compound; symmetry; system; theory; remark; result
corundum (alumina); -; La_Al–Zn_Al, charge 0, spin 1/2, about C1 symmetry, nucleus: Zn with 4 O at 1.88 to 2.06 Å, part of the defect, 2.43 Å from the atom with the most spin; r2SCAN on HSE06 geometries; -; "⁶⁷Zn electric quadrupole coupling e²qQ/h 25.7 MHz; atomic spin population (Voronoi partitioning) 0.007 electrons"
single H atom adsorbed on Rh(211) with 1.7 preadsorbed hexafluoroacetylacetonate ligands per nm²; -; 1.78 nm² cell, hfac: hexafluoroacetylacetonate; rev-vdW-DF2; "this method missed its lab check on clean surfaces; the layer has a lower arrangement that the search missed; the search may have missed a lower arrangement of the layer"; formation energy relative to H2(g) -0.54 eV
the reaction Co(CO)4* → Co(CO)3* + CO* on Si-terminated CoSi2(111) precovered with 3.6 CO per nm²; -; 1.12 nm² cell; harmonic transition-state theory on RPBE//rev-vdW-DF2; "the barrier may be far too high, as the top wasn't joined to the reactant; no saddle, as the path falls straight to the products; may be too fast, as any rise to the separated fragments isn't counted"; "decadic logarithm of the forward rate coefficient in s⁻¹ at 200 °C 6.2; decadic logarithm of the forward rate coefficient in s⁻¹ at 300 °C 7.5; decadic logarithm of the forward rate coefficient in s⁻¹ at 400 °C 8.3; base-10 logarithm of the reaction probability per incident gas molecule at 300 °C, if not blocked by the layer -10.9"
monoclinic zirconia; #14; Si_Zr–Si_Zr, charge +1, spin 1/2, about C1 symmetry, nucleus: O with 2 Si at 1.66 to 1.88 Å and 1 Zr at 2.37 Å, 4.26 Å from the atom with the most spin; r2SCAN on HSE06 geometries; in a test radical the isotropic part was over 25% off the all-electron value; "isotropic ¹⁷O hyperfine constant A_iso -3.92 MHz; anisotropic part b of the ¹⁷O hyperfine interaction (A∥ = a_iso + 2b) -4.80 MHz"
α-quartz GeO2; P3121; N on O's site next to P on Ge's site, charge 0, C1 symmetry, local vibrational mode: the 5th highest of 7, in a phonon gap; r²SCAN; its lab check passed, but had no case like this; "harmonic frequency 428 cm⁻¹; harmonic LVM frequency (defect nitrogen as ¹⁵N instead of ¹⁴N) 426 cm⁻¹; ¹⁸O-labelled mode wavenumber in the harmonic approximation (label replacing one ¹⁶O at 1.58 Å from the P of the defect) 419 cm⁻¹"
hafnium oxide; #29; La_Hf–Mg_Hf, energetically preferred configuration in each charge state; DD-r2SCAN; "its two charges lie on unlike sites or axes; not checked against measurements"; "ε(-/0) − Ev 1.37 eV; pressure coefficient of ε(0/-1) − EV -8 meV/GPa; pressure coefficient of EC − ε(0/-1) 19 meV/GPa"
α-cristobalite SiO2(101) terminated by 4.9 non-geminal single silanol groups per nm²; -; "reaction O-WF5* + N2H4 → O-WF4(NHNH2)* + HF (co-reactant's ligand exchange; following O-H* + WF6 → O-WF5* + HF; the grafted W is bonded to one O of the surface), 1.63 nm² surface cell"; transition-state theory on HSE06-D3(BJ)//r2SCAN+rVV10; "r2SCAN+rVV10 missed its lab check on barriers; a higher saddle may lie on the way; a lower path may exist"; "log10 r (r in s⁻¹ per free site), from the gas phase at 1 Torr and 100 °C -7.3; log10 r (r in s⁻¹ per free site), from the gas phase at 1 Torr and 200 °C -6.2; log10 r (r in s⁻¹ per free site), from the gas phase at 1 Torr and 300 °C -5.5; log10 r (r in s⁻¹ per free site), from the gas phase at 1 Torr and 400 °C -5.0; base-10 logarithm of the rate constant (s⁻¹) at 100 °C, with the adsorbed state as the initial state -5.8; base-10 logarithm of the rate constant (s⁻¹) at 200 °C, with the adsorbed state as the initial state -2.3"
bare Ni(111) substrate; -; ordered monolayer of the thiol C10H5F17S (R-SH → RS* + ½ H2, R = 1H,1H,2H,2H-perfluorodecyl), grafting density 2.4 molecules/nm², 1 per simulation cell; rev-vdW-DF2; "not checked against measurements; uncertain by about 0.2 μB"; FM slab spin moment difference, coated minus uncoated -0.7 μB per molecule
the reaction 2 Ni(iPr-amd)2(g) + 7/2 [AlCl3]2(g) + 13/2 H2(g) → Ni2Al3(s) + 4 Al(iPr-amd)Cl2(g) + 13 HCl(g); -; iPr-amd: N,N'-diisopropylacetamidinate; RPBE//rev-vdW-DF2; this method missed its lab check, putting depositions too far uphill; "electronic contribution to the reaction energy 3.20 eV; reaction free energy at 200 °C with each gas at 1 bar -0.63 eV; reaction free energy at 300 °C with each gas at 1 bar -1.41 eV; reaction free energy at 400 °C with each gas at 1 bar -2.19 eV"
ruthenium; #194; ordered alloy with Pt on 1 of 16 Ru sites, neutral Ru15Pt supercell, space group P-6m2, uniaxial tension along [0001], all other stress components relaxed; r²SCAN; "not checked against measurements; earlier instabilities weren't tested; the pure host has one before its peak"; "ideal strength in tension (first peak of the true stress vs. strain curve) 38.6 GPa; engineering tensile strain at peak stress 10 %; ideal tensile strength change (σ_alloy − σ_host)/σ_host -15.2 %"
formation of SiH2N(C(CH3)(NCH(CH3)2))(CH(CH3)2)* and H* from SiH3N(C(CH3)(NCH(CH3)2))(CH(CH3)2)* on the CoSi(100) surface terminated by Co and Si atoms; -; -; RPBE//rev-vdW-DF2; "a lower, chelated state may have been missed; it probably has a faster way to split"; activation energy (Ea) relative to the adsorbed reactant state 0.27 eV
adsorbate-free Mo(110); -; "band of the C-H stretch of CH bonded to two C, Mo and Pt (mixed with the C-H stretch of CH bonded to two C and three Mo; one mode per cell) at the reacting site after the step Pt(MeCp)Me3 → Pt(MeCp)Me2* + Me*, cell area 1.1 nm²"; r2SCAN+rVV10; "not checked against measurements; other bonds also changed, which the equation doesn't show; the product may have lower forms"; infrared intensity I⊥ (per cell, field perpendicular to the surface plane) 0.3 km/mol
Ge(111):H (1 H per top Ge); -; "etch step (*Ge)2Ge(OH)2 + H2O(g) + NH3(g) → (*Ge)Ge(OH)3 + *GeH + NH3(g) (H2O breaking the Ge-Ge back bond, with NH3 as the proton's relay; once the site has reacted with 1 H2O), 1.25 nm² surface cell"; r2SCAN+rVV10; "this method missed its lab check on barriers; a higher saddle may lie on the way; the saddle covers only a later part of the step; the saddle covers only part of the step"; reverse barrier from the adsorbed products 0.92 eV
short-circuited CoSi2/o-Hf0.5Zr0.5O2/CoSi2 heterostructure (polar Pca2_1 phase, Si-terminated electrodes, all layers (001)-oriented); -; 8 cation planes thick, ordered alloy, fluorite-type CoSi2 strained to fit the film, abrupt single-domain model, polarization counted from cubic fluorite, with 1/2 O removed and 1/2 N added for each outermost cation at its top interface, polarized away from the top interface; PBEsol on r2SCAN+rVV10 geometries; "not checked against measurements; the electrode is strained by up to 5.1%"; out-of-plane electric field in the film (negative when opposite to the polarization) 0.1 MV/cm
V_Si + 3 H near the Si4O5N2/Si(001) interface; -; 1.0 Å deep in Si, measured from interface 1; HISS; "one site in one model; not checked against measurements"; "Eb relative to 3 free H atoms (positive if bound), at fixed charge q = +1 9.06 eV; Eb relative to 3 free H atoms (positive if bound), at fixed charge q = 0 9.03 eV; binding energy vs. 3 free H atoms (bound if > 0), Fermi energy at the valence-band maximum of Si 9.06 eV; energy gained on binding 3 isolated hydrogen atoms, Fermi level at mid-gap of Si 9.06 eV; binding energy relative to 3 atomic H (positive if bound), EF = E_VBM + Eg of Si 9.11 eV"
bare GaAs(110); -; etch step CH3Cl(g) → CH3 (on 1 As) + Cl (on 1 Ga) (CH3Cl breaking its C-Cl bond), 1.35 nm² cell; r2SCAN+rVV10; not checked against measurements; "E(TS) − E(adsorbed reactants) 0.60 eV; relative TS energy (separated reactants = 0) 0.08 eV; back-reaction barrier 1.59 eV; overall reaction barrier, taken as the greatest climb from any state to one after it 0.60 eV"